Computed values

## YAgSi (space group P-62m)
OFR2 results
density of states N(E) averaged over approximately E<sub>F</sub> ± 0.2 eV: 0.143 states/eV per atom

## Sn5SSe3Te (space group R3m), on the lattice of Ge5SSe3Te
r2SCAN+SOC results
density of states N(E) averaged over approximately E<sub>F</sub> ± 0.2 eV: 0.161 states/eV per atom

## hexagonal Al<sub>3</sub>Ag<sub>2</sub>Ba (space group P6/mmm)
DFT (r2SCAN) results
density of states N(E) averaged over approximately E<sub>F</sub> ± 0.2 eV: 0.342 states/eV per atom
free-carrier plasma energy averaged over all directions: 5.114 eV
free-carrier plasma energy in the ab plane: 5.013 eV
Drude ħω_p (c-axis component): 5.311 eV
⟨ρλ⟩ (orientational average): 16.00 10⁻¹⁶ Ω m²
ρ<sub>0λ</sub> within the basal plane: 16.09 10⁻¹⁶ Ω m²

## hexagonal Au<sub>2</sub>Nb (space group P6/mmm), 4 GPa
optB86b-vdW results
density of states N(E) averaged over approximately E<sub>F</sub> ± 0.2 eV: 0.315 states/eV per atom
average electron speed at the Fermi level: 6.178 10⁵ m/s

## monoclinic WTiVSi<sub>6</sub> (space group P2)
hybrid DFT (HSE06) results
density of states N(E) averaged over approximately E<sub>F</sub> ± 0.2 eV: 0.290 states/eV per atom

## hexagonal Al<sub>3</sub>Ga<sub>2</sub>PtSc<sub>3</sub> (space group P-62m)
DFT (r2SCAN) results
density of states N(E) averaged over approximately E<sub>F</sub> ± 0.2 eV: 0.238 states/eV per atom

## hexagonal Mo<sub>2</sub>CP (space group P6<sub>3</sub>/mmc)
DFT (LDA) results
density of states N(E) averaged over approximately E<sub>F</sub> ± 0.2 eV: 0.719 states/eV per atom

## cubic Zn<sub>2</sub>AuSc (space group Fm-3m)
vdW-DF3-opt1 results
density of states N(E) averaged over approximately E<sub>F</sub> ± 0.2 eV: 0.308 states/eV per atom
average electron speed at the Fermi level: 6.581 10⁵ m/s

## ZrTiAs (space group I4/mmm), at 5 GPa
rMS-RPBEl results
density of states N(E) averaged over approximately E<sub>F</sub> ± 0.2 eV: 0.498 states/eV per atom

## rhombohedral Ni<sub>2</sub>PdGe<sub>4</sub> (space group R-3m), under biaxial strain of +4.5% in the (0001) plane
DFT (r2SCAN) results
density of states N(E) averaged over approximately E<sub>F</sub> ± 0.2 eV: 0.350 states/eV per atom
elastic strain energy: 46.13 meV/atom
average in-plane stress (σ<sub>xx</sub> + σ<sub>yy</sub>)/2 (tensile > 0): 9.924 GPa

## hexagonal Zn<sub>2</sub>Pt<sub>3</sub>La (space group P6/mmm)
DFT (r2SCAN) results
density of states N(E) averaged over approximately E<sub>F</sub> ± 0.2 eV: 0.358 states/eV per atom
free-carrier plasma energy averaged over all directions: 4.956 eV
free-carrier plasma energy in the ab plane: 3.705 eV
Drude ħω_p (c-axis component): 6.800 eV
⟨ρλ⟩ (orientational average): 14.35 10⁻¹⁶ Ω m²
ρ<sub>0λ</sub> within the basal plane: 21.03 10⁻¹⁶ Ω m²

## orthorhombic SnAlV<sub>6</sub> (space group Amm2)
DFT (LDA) results
density of states N(E) averaged over approximately E<sub>F</sub> ± 0.2 eV: 0.851 states/eV per atom

## SrCaPt2Ga2 (space group P-3m1)
vdW-DF results
density of states N(E) averaged over approximately E<sub>F</sub> ± 0.2 eV: 0.565 states/eV per atom

## monoclinic InB<sub>4</sub>N<sub>3</sub>P<sub>2</sub> (space group Cm)
GFN1-xTB (tight binding) results
density of states N(E) averaged over approximately E<sub>F</sub> ± 0.2 eV: 0.071 states/eV per atom

## trigonal MoTaCN (space group P-3m1)
DFT (r2SCAN) results
density of states N(E) averaged over approximately E<sub>F</sub> ± 0.2 eV: 0.229 states/eV per atom

## Nb4Ir (space group I4/m)
SOGGA11 results
density of states N(E) averaged over approximately E<sub>F</sub> ± 0.2 eV: 0.653 states/eV per atom

## cubic Au (space group Fm-3m), under biaxial strain of +1.5% in the (111) plane
DFT (r2SCAN) results
density of states N(E) averaged over approximately E<sub>F</sub> ± 0.2 eV: 0.270 states/eV per atom
average electron speed at the Fermi level: 14.29 10⁵ m/s
free-carrier plasma energy averaged over all directions: 9.116 eV
free-carrier plasma energy in the ab plane: 9.080 eV
Drude ħω_p (c-axis component): 9.188 eV
⟨ρλ⟩ (orientational average): 8.547 10⁻¹⁶ Ω m²
observed: unstrained Au (Fm-3m): plasma energy = 8.6 eV (Drude fit to optical data), plasma energy = 8.89 eV (Drude fit to optical data), plasma energy = 9 eV

## eta-Sn<sub>4</sub>Au (space group Ccce)
hybrid DFT (HSE06) results
density of states N(E) averaged over approximately E<sub>F</sub> ± 0.2 eV: 0.386 states/eV per atom

## tetragonal Zn<sub>3</sub>PdCu<sub>2</sub> (space group P4/mmm)
hybrid DFT (HSE06) results
density of states N(E) averaged over approximately E<sub>F</sub> ± 0.2 eV: 0.246 states/eV per atom

## TiRuC (space group Pmn21)
DFT (r2SCAN) results
density of states N(E) averaged over approximately E<sub>F</sub> ± 0.2 eV: 0.433 states/eV per atom
free-carrier plasma energy averaged over all directions: 2.383 eV
⟨ρλ⟩ (orientational average): 24.35 10⁻¹⁶ Ω m²

## rhombohedral CuPd<sub>3</sub>Ca<sub>2</sub> (space group R-3m), same cell size and shape as Ca<sub>2</sub>Pd<sub>3</sub>Ag
r2SCAN+SOC results
density of states N(E) averaged over approximately E<sub>F</sub> ± 0.2 eV: 0.398 states/eV per atom

## tetragonal GaCuZr<sub>4</sub> (space group I422)
DFT (PBEsol) results
density of states N(E) averaged over approximately E<sub>F</sub> ± 0.2 eV: 1.029 states/eV per atom
polycrystalline shear modulus in the Voigt-Reuss-Hill approximation: 35.08 GPa
isotropic Young's modulus in the Voigt–Reuss–Hill (VRH) scheme: 95.68 GPa
elastic modulus C<sub>11</sub>: 178.1 GPa
elastic modulus C<sub>12</sub>: 77.92 GPa
elastic modulus C<sub>13</sub>: 95.46 GPa

## orthorhombic BAl<sub>2</sub>P<sub>3</sub> (space group Immm)
rev-vdW-DF2 results
density of states N(E) averaged over approximately E<sub>F</sub> ± 0.2 eV: 0.359 states/eV per atom

## tetragonal InLi<sub>2</sub> (space group I4/mmm)
hybrid DFT (HSE06) results
density of states N(E) averaged over approximately E<sub>F</sub> ± 0.2 eV: 0.260 states/eV per atom
average electron speed at the Fermi level: 10.56 10⁵ m/s